F at the Σ9 (221)[1-10] symmetric tilt grain boundary in fcc Cu, substituting for Cu on the boundary plane, one solute atom per 0.77 nm² by r2SCAN (remark: this method missed its lab check) -> solute binding energy relative to a substitutional site in bulk Cu, negative if bound -0.66 eV